First-principles data

monoclinic SrSi₄O₉ (C2, monoclinic); HSE06; theoretical minimum vertical band gap: 6.565 eV
monoclinic ScInW₂N₆ (scandium indium tungsten nitride) (Pm, monoclinic), -2% (100) biaxial strain; HSEsol; theoretical minimum vertical band gap: 2.524 eV; total energy per atom referenced to zero strain: 8.221 meV/atom; mean in-plane stress σ∥ (positive = tensile): -4.742 GPa
BaAuSn (Imm2); LDA (VWN); density of states N(E) averaged over approximately EF ± 0.2 eV: 0.379 states/eV per atom
Sr2OS (R-3m), on the lattice of Ba2OS; optB88-vdW; theoretical minimum vertical band gap: 2.277 eV
SrSiF6 (Fm-3m); LDA (remark: without LO-TO splitting); maximum zone-center phonon frequency (no LO-TO splitting): 724 1/cm
GdOF (R-3m); r2SCAN; net magnetization: 2.33 μB per atom
CdHg3Zn4S8 (P3m1); GW (G₀W₀@r²SCAN); theoretical minimum vertical band gap: 1.117 eV
tetragonal K₂InH₅ (potassium indium hydride) (P4/mmm, tetragonal); r²SCAN+D3(BJ); wavenumber of the lowest-lying optical phonon at the Brillouin zone centre (negative if imaginary): 72.64 1/cm; average electronic part of the relative permittivity: 3.201; n∞ (orientational average): 1.789